First-principles data

Within MACE-MPA-0 (machine-learned potential), orthorhombic CoCu4Ti7 (space group Cmm2, no. 35) is found to have a ΔH_f of 0.01 eV atom⁻¹.
Mg2ZrCu (space group P4/mmm) was studied in RPA@r2SCAN, where its ΔH_f equals 0.00 eV atom⁻¹.
Within DFT (PBEsol), tetragonal TiPt2Ni (space group I4/mmm, no. 139) is found to have a ΔH_f of -0.79 eV atom⁻¹.
Within r2SCAN+D3(BJ), rhombohedral RbSrCl3 (space group R-3, no. 148) (remark: doubtful: it includes the strain energy of another functional's geometry) is found to have a ΔH_f of -2.62 eV atom⁻¹.
tetragonal Hf2AgAs4 (space group P-4m2, no. 115) was studied in r2SCAN meta-GGA, where its ΔH_f equals -0.65 eV atom⁻¹.
monoclinic C24F16N2 (space group P21/c, no. 14) was studied in HSE06+D3(BJ) (remark: doubtful: it includes the strain energy of another functional's geometry), where its ΔH_f equals -0.65 eV atom⁻¹.
monoclinic La3Cu2Cd4 (space group C2/m, no. 12) was studied in HSE06 hybrid DFT, where its ΔH_f equals -0.30 eV atom⁻¹.
Within WC, monoclinic KNaNb2O6 (space group Cm, no. 8) (remark: doubtful: it includes the strain energy of another functional's geometry) is found to have a ΔH_f of -2.60 eV atom⁻¹.
orthorhombic MgSc3Se (space group Cmmm, no. 65) was studied in WC (remark: doubtful: it includes the strain energy of another functional's geometry), where its ΔH_f equals -0.48 eV atom⁻¹.
tetragonal MnFePd2Ni4 (space group P4/mmm, no. 123) was studied in DFT-LDA (remark: doubtful: it includes the strain energy of another functional's geometry), where its ΔH_f equals -0.01 eV atom⁻¹.
orthorhombic Ta3NbW2Ag2 (space group Pmm2, no. 25) was studied in optB88-vdW (remark: doubtful: it includes the strain energy of another functional's geometry), where its ΔH_f equals 0.19 eV atom⁻¹.
monoclinic Zr2PtNiSi4 (space group Pm, no. 6) was studied in r2SCAN meta-GGA, where its ΔH_f equals -0.49 eV atom⁻¹.
orthorhombic ordered Sn1.5Si1.5Pb2 (space group Imm2, no. 44) was studied in PET-OMAD-S (machine-learned potential), where its ΔH_f equals 0.27 eV atom⁻¹.
orthorhombic VWB4 (space group Pmmm, no. 47) was studied in DFT-LDA (remark: doubtful: it includes the strain energy of another functional's geometry), where its ΔH_f equals -0.47 eV atom⁻¹.
Within HSE06 hybrid DFT, cubic antiperovskite Sr3SiO (remark: doubtful: it includes the strain energy of another functional's geometry) is found to have a ΔH_f of -1.35 eV atom⁻¹.
YHg2Al2 (space group I4/mmm) was studied in PET-MAD-S 1.6 (machine-learned potential), where its ΔH_f equals -0.31 eV atom⁻¹.
Nb4InGaC2 (space group P-6m2) was studied in BLYP (remark: doubtful: it includes the strain energy of another functional's geometry), where its ΔH_f equals -0.46 eV atom⁻¹.
monoclinic SrZnIn (space group C2/m, no. 12) was studied in DFT-LDA (remark: doubtful: it includes the strain energy of another functional's geometry), where its ΔH_f equals -0.39 eV atom⁻¹.
orthorhombic V3ReS6Se2 (space group Imm2, no. 44) was studied in rVV10, where its ΔH_f equals -0.84 eV atom⁻¹.
monoclinic NbMo3S7Se (space group Cm, no. 8) was studied in r2SCAN+SOC (remark: doubtful: it includes the strain energy of another functional's geometry), where its ΔH_f equals -1.01 eV atom⁻¹.
Au3CuSn3 (space group R-3) was studied in r2SCAN-L (remark: doubtful: it includes the strain energy of another functional's geometry), where its ΔH_f equals 0.02 eV atom⁻¹.
Within DFT (PBEsol), Pt6In2SnSb (space group P-6m2) is found to have a ΔH_f of -0.31 eV atom⁻¹.
Within HSE06 hybrid DFT, orthorhombic WIr2Co (space group Ama2, no. 40) (remark: doubtful) is found to have a ΔH_f of -0.30 eV atom⁻¹.
Within r2SCAN meta-GGA, monoclinic Pb2GeF8 (space group C2/m, no. 12) is found to have a ΔH_f of -2.66 eV atom⁻¹.
rhombohedral CoMn2TiO6 (space group R3, no. 146) was studied in HSE06 hybrid DFT, where its ΔH_f equals -2.19 eV atom⁻¹.
LaFe (space group Cmcm) was studied in MACE-MPA-0 (machine-learned potential), where its ΔH_f equals 0.11 eV atom⁻¹.
Within r2SCAN meta-GGA, La7O5F11 (space group C2) (remark: doubtful: it includes the strain energy of another functional's geometry) is found to have a ΔH_f of -4.28 eV atom⁻¹.
Within PET-MAD-S 1.6 (machine-learned potential), rhombohedral Fr2Pd2Br3Cl3 (space group R-3m, no. 166) is found to have a ΔH_f of -1.33 eV atom⁻¹.
Within HSE06 hybrid DFT, rhombohedral Zr2PbB (space group R-3m, no. 166) (remark: doubtful: it includes the strain energy of another functional's geometry) is found to have a ΔH_f of -0.61 eV atom⁻¹.
Within r2SCAN meta-GGA, VCr7 (space group P4/mmm) (remark: doubtful: a missing or small moment may come from starting with too little spin, or none) is found to have a ΔH_f of 0.19 eV atom⁻¹.
Within HSE06 hybrid DFT, orthorhombic PbSr2RhO5 (space group Immm, no. 71) (remark: doubtful: it includes the strain energy of another functional's geometry) is found to have a ΔH_f of -1.72 eV atom⁻¹.
Within DFT (PBEsol), hexagonal Mn6BSi2 (space group P-62m, no. 189) (spins ferromagnetic) is found to have a ΔH_f of -0.39 eV atom⁻¹.